First-principles data

## a (001) superlattice of perovskite BaTiO3 and BaZrO3, 2 and 2 cation planes in turn, stress-free
r2SCAN+rVV10 results
remark: not checked against measurements
energy of formation from the perovskites, 0.5 BaTiO3 + 0.5 BaZrO3: 31.2 meV per formula unit